First-principles data

When a bismuth atom occupying a selenium lattice site in ZrSnS$_2$Se$_2$ in P2/m, No. 10 (1 in 8) is calculated with r²SCAN+D3(BJ), the N(E) within ~0.4 eV of E$_F$ is 0.172 states/eV per atom.

When a phosphorus atom occupying an arsenic lattice site in InGa$_2$AsSb$_2$ in P3m1, No. 156 (1 in 4) is calculated with LDA, the N(E) within ~0.4 eV of E$_F$ is 0.095 states/eV per atom.

We ran r2SCAN on B1 YN(001) (9.7 Å film) and found that its surface energy per unit area is 1.1 J m-2.

We ran PBEsol on MnCoP(010) in Pnma, No. 62 (3.4 Å film) and found that its magnetic moment per atom is 1.1 μB/atom.

When arsenic at a substitutional site (site 2 of 2) in Te in C2, No. 5 (under +1.5% of biaxial strain in the (11-20) plane, 1 in 24) is calculated with SevenNet-0+D3(BJ) (machine-learned potential), the ΔE$_{sub}$ is 0.2 eV.

When a rubidium atom occupying a barium lattice site in cubic double perovskite Ba$_2$NaOsO$_6$ (1 in 8) is calculated with PBE, the maximum local spin moment is 0.000 Bohr magnetons.

When Hf$_2$N$_2$S in Immm, No. 71 is calculated with PBEsol, the cell parameter a is 3.477 Å, the cell parameter along the b axis is 4.111 Å and the c is 11.33 Å.

When VAlO$_3$(0001) in R$\bar{3}$, No. 148 (9.1 Å film) is calculated with r2SCAN, the vacuum work function is 3.5 eV.

We ran LDA on a neutral nitrogen vacancy (4-fold site) in GaB$_2$N$_2$As in Cm, No. 8 (36-atom cell) and found that its maximum change in position of a host atom is 0.365 Å.

When a nanosheet of MoSeTe is calculated with HSE06@PBE (remark: doubtful), the conduction band minimum below the vacuum level is 3.8 eV.

We ran PBEsol+SOC on B2 HfRu and found that its N(E) within ~0.2 eV of E$_F$ is 0.242 states/eV per atom and its average v$_F$ is 6.958 10⁵ m/s.

When MgCdS$_2$(11$\bar{2}$0) in P3m1, No. 156 (6.2 Å film) is calculated with PBE+D3(BJ) (remark: doubtful: it includes the strain energy of another functional's geometry), the surface energy per unit area is 0.6 J m-2.

When PtPdSi$_2$ in P2$_1$/m, No. 11 is calculated with PBEsol (remark: doubtful: it includes the strain energy of another functional's geometry), the enthalpy of formation is -0.7 eV per atom.

When ScAlTaNbO$_8$ in Cm, No. 8 is calculated with LDA, the calculated band gap E$_g$ is 3.2 eV.

We ran PBEsol on Ca$_2$Ti$_2$MnO$_8$(110) in C2/m, No. 12 (15.6 Å film) and found that its magnetic moment per atom is 0.2 μB/atom.

When a sheet of In2SeS in P63mc (2 layers) is calculated with HSE06@PBE, the calculated band gap E$_g$ is 1.8 eV.

When the neutral bromine self-interstitial in CsCl-type CsBr in Pm$\bar{3}$m, No. 221 (32-atom cell, Br-rich) is calculated with PBE (remark: doubtful: it includes the strain energy of another functional's geometry), the formation energy E$_f$ is 1.0 eV.

When Zr$_2$NiZnGe$_2$ in Immm, No. 71 is calculated with PBEsol, the calculated band gap E$_g$ is 0.0 eV.

When the neutral arsenic self-interstitial in rock-salt ScAs (32-atom cell) is calculated with r2SCAN, the N(E) within ~0.4 eV of E$_F$ is 0.281 states/eV per atom.

Experimentally, Mo2N (phase not stated) has a work function of 5.33 eV. When Mo$_2$N(11$\bar{2}$0) in R$\bar{3}$m, No. 166 (7.3 Å film) is calculated with r2SCAN, the vacuum work function is 4.1 eV.

When SnSi$_2$(11$\bar{2}$0) in P3m1, No. 156 (8.3 Å film, hydrogen-capped) is calculated with r²SCAN+rVV10, the γ (relative to bulk and molecular H$_2$) is 0.248 J m-2.

We ran PBEsol on an iron atom occupying a nickel lattice site (site 3 of 3) in Ni$_3$TeO$_6$ in R3, No. 146 (1 in 12) and found that its calculated gap between the highest occupied and lowest unoccupied levels is 0.000 eV.

When ZrSn2SiO8 in Cm is calculated with RPBE (remark: doubtful: it includes the strain energy of another functional's geometry), the mixing energy relative to ZrSi$_3$O$_8$ and ZrSn$_3$O$_8$ in the Fmm2 structure is 7.277 meV per atom.

When In$_5$GaAl$_2$P$_6$Sb$_2$ in Pm, No. 6 is calculated with AM05, the mixing energy relative to In$_3$AlP$_3$Sb and Ga$_3$AlP$_3$Sb in the R3m structure is 15.90 meV per atom.